compound & symmetry & case & functional & calculated band gap [eV] & experiment \\
\hline
monoclinic Cr1 La1 O6 Ru1 Sr1 & P2$_1$ & - & HSE06 hybrid DFT & 2.02 & - \\
Sc3B & P-6m2 & - & r2SCAN meta-GGA & 0.00 & - \\
cubic Al1 N1 & Fd$\bar{3}$ & start: HSE06 & GW (G0W0 from HSE06) & 5.35 & Al1 N1 (phase not stated): band gap = 6.2 eV (298 K, second group's measurement, ±0.1 eV, optical absorption) \\
orthorhombic Al2 As2 Sn1 & Amm2 & - & r2SCAN+rVV10 & 0.00 & - \\